Computed values

orthorhombic WMoS3Te [Imm2] ((010) in-plane biaxial strain of -0.75%) was studied in DFT (LDA), where its computed smallest direct gap equals 0.651 eV. trigonal CdZnS2 [P3m1] ((11-20) in-plane biaxial strain of +4.5%) was studied in HSE06@PBE, where its computed smallest direct gap equals 1.868 eV. Ge2SSe3 [C2] (+1.6% uniaxial strain along [001]) was studied in PBE+D3, where its computed smallest direct gap equals 1.872 eV. monoclinic TaVO5 [P2_1/m] was studied in DFT (PBE), where its computed smallest direct gap equals 1.728 eV.